Simulation summary

crystal	system	functional	S–As interatomic distance for the new bond in the product structure [Å]	H–As interatomic distance for the new bond in the product structure [Å]
clean AlAs(001) in its c(4×4)-β reconstruction	reaction H2S(g) → SH* + H* (dissociative adsorption) at the two atoms of one dimer (bare As and bare As), middle dimer in the block, 1.28 nm² in-plane cell	r²SCAN+rVV10	2.36	1.51